[r2SCAN] GaIn₇Ca (space group Fmm2): formation energy per atom = -0.1 eV atom⁻¹
[r2SCAN] SnLiSb₂ (space group R3̄m): formation energy per atom = -0.1 eV atom⁻¹
[r2SCAN] Hg₂Ge₂O₅ (space group C2): r2SCAN electronic dielectric constant = 3.34
[r2SCAN+D4] h-BN (space group P6₃/mmc): net magnetization = 0.0 μB per atom